| Formula | System | Method | Intrinsic atomic orbital (IAO) charge on the Ge center [e] | IAO atomic charge on the departing Si atom [e] |
|---|---|---|---|---|
| second intermediate in the aqueous cleavage of the Ge-Si bond of GeH(OH)₂-SiH₃ (a cluster model of SiGe) by OH⁻ with N(CH₃)₄⁺ | 3 further explicit waters, etchant at 1 mol/L, its parts already together, associative path; at this point: with the bond broken and a new group on the center | ωB97M-V/SMD//B3LYP-D4 | 1.48 | -0.29 |
| third transition state in the aqueous cleavage of the Ge-Si bond of GeH2(OH)-SiH3 (a cluster model of SiGe) by F⁻ with NH4⁺ | 3 further explicit waters, etchant at 1 mol/L, its parts already together, associative path; at this point: H transfer | ωB97M-V/SMD//B3LYP-D4 | 1.21 | -0.07 |